{"compound": "ordered Sr0.5Ca0.5Ga0.5Al0.5", "space_group": "Amm2, No. 38", "method": "DFT (r2SCAN)", "400–700 nm absorption cross section per volume of a sphere in water in the small-particle limit [μm²/μm³]": 25, "700–1350 nm absorption cross section per volume of a sphere in water in the small-particle limit [μm²/μm³]": 8.3}
{"compound": "Sr5Ga5Bi", "space_group": "P-6m2", "method": "DFT (r2SCAN)", "400–700 nm absorption cross section per volume of a sphere in water in the small-particle limit [μm²/μm³]": 15, "700–1350 nm absorption cross section per volume of a sphere in water in the small-particle limit [μm²/μm³]": 3.2}
{"compound": "Ni6GeSb", "space_group": "Pmm2, No. 25", "method": "DFT (r2SCAN)", "400–700 nm absorption cross section per volume of a sphere in water in the small-particle limit [μm²/μm³]": 24, "700–1350 nm absorption cross section per volume of a sphere in water in the small-particle limit [μm²/μm³]": 5.6}
{"compound": "Cu2AuZn2", "space_group": "C2/m, No. 12", "method": "DFT (r2SCAN)", "400–700 nm absorption cross section per volume of a sphere in water in the small-particle limit [μm²/μm³]": 22, "700–1350 nm absorption cross section per volume of a sphere in water in the small-particle limit [μm²/μm³]": 1.3}
{"compound": "Pt7InSi2", "space_group": "I4/mmm", "method": "DFT (r2SCAN)", "400–700 nm absorption cross section per volume of a sphere in water in the small-particle limit [μm²/μm³]": 15, "700–1350 nm absorption cross section per volume of a sphere in water in the small-particle limit [μm²/μm³]": 4.4}
{"compound": "ScC", "space_group": "Pnma, No. 62", "method": "DFT (r2SCAN)", "400–700 nm absorption cross section per volume of a sphere in water in the small-particle limit [μm²/μm³]": 12, "700–1350 nm absorption cross section per volume of a sphere in water in the small-particle limit [μm²/μm³]": 8.0}
{"compound": "Ba4GaAs4", "space_group": "P42/nmc", "method": "r2SCAN+rVV10", "400–700 nm absorption cross section per volume of a sphere in water in the small-particle limit [μm²/μm³]": 9.9, "700–1350 nm absorption cross section per volume of a sphere in water in the small-particle limit [μm²/μm³]": 4.9}
{"compound": "ordered Y3SiTe0.5Se1.5", "space_group": "C2/m, No. 12", "method": "r2SCAN+rVV10", "400–700 nm absorption cross section per volume of a sphere in water in the small-particle limit [μm²/μm³]": 17, "700–1350 nm absorption cross section per volume of a sphere in water in the small-particle limit [μm²/μm³]": 11}
{"compound": "HfSnBi", "space_group": "P4/nmm, No. 129", "method": "r2SCAN+rVV10", "400–700 nm absorption cross section per volume of a sphere in water in the small-particle limit [μm²/μm³]": 9.5, "700–1350 nm absorption cross section per volume of a sphere in water in the small-particle limit [μm²/μm³]": 5.8}
{"compound": "Li4Pt", "space_group": "I4/m, No. 87", "method": "DFT (r2SCAN)", "400–700 nm absorption cross section per volume of a sphere in water in the small-particle limit [μm²/μm³]": 34, "700–1350 nm absorption cross section per volume of a sphere in water in the small-particle limit [μm²/μm³]": 3.7}
{"compound": "BaCuAg", "space_group": "P-6m2, No. 187", "method": "DFT (r2SCAN)", "400–700 nm absorption cross section per volume of a sphere in water in the small-particle limit [μm²/μm³]": 27, "700–1350 nm absorption cross section per volume of a sphere in water in the small-particle limit [μm²/μm³]": 7.7}
{"compound": "La2Pt4Ge3P", "space_group": "Pm, No. 6", "method": "DFT (r2SCAN)", "400–700 nm absorption cross section per volume of a sphere in water in the small-particle limit [μm²/μm³]": 19, "700–1350 nm absorption cross section per volume of a sphere in water in the small-particle limit [μm²/μm³]": 7.4}